DFT results

optB88-vdW//rev-vdW-DF2 run on the reaction Ta(N(CH3)2)2(NH)* → Ta(N(CH3)2)2N* + H* on N-terminated ε-TaN(10-11) (remark: the same calculation in rev-vdW-DF2 missed its lab check) finished: activation barrier from the adsorbed reactant = 0.93 eV
r2SCAN meta-GGA run on amorphous InGaZnO4 (cooled at 270 K/ps), Ga atom (bonded to 4 O; 3.34 Å from the defect) at interstitial H (charge -1; as H on metal; nearest metals Zn at 1.6 Å, In at 1.8 Å, Zn at 3.0 Å, Ga at 3.2 Å and In at 3.3 Å) (remark: such values missed their lab check; a learned potential made the glass; usually not the lowest form at this charge; includes a lasting rearrangement of the glass) finished: quadrupole coupling C_Q of ⁷¹Ga = 26.3 MHz, field-gradient asymmetry η = 0.76